First-principles data

OH-covered SiO₂ (0001) surface (α-quartz model) with 9.7 silanediol-type hydroxyls per nm², counted as OH, etch step (*O)2Si(OH)2 + FNO(g) → (*O)2SiF(OH) + OH(NO)(g) (FNO replacing OH), lateral cell area of 1.44 nm² by ωB97M-V//r2SCAN+rVV10 with a CCSD(T) cluster correction (remark: not checked against measurements) => adsorption energy of the unreacted molecule (negative = exothermic) -0.29 eV, reaction energy at infinite separation of both reactants and products -0.27 eV, ΔE_rxn (separated reactants → adsorbed products, before desorption) -0.64 eV, E_des of the gaseous product 0.37 eV
H-terminated Si(001)-(2×1) with nonrebonded SB steps, reaction PH3(g) + H* → PH2* + H2(g) (exchange with a surface group; the two bonds swap partners) at a surface Si atom at a step's edge, 4.73 nm² slab cell by r2SCAN+rVV10 (remark: not checked against measurements) => precursor-state adsorption energy before reaction (negative = bound) -0.21 eV, E_rxn (separated products vs. separated reactants) -0.11 eV, ΔE_rxn from the separated reactants to the adsorbed products, prior to desorption -0.13 eV, product desorption energy 0.02 eV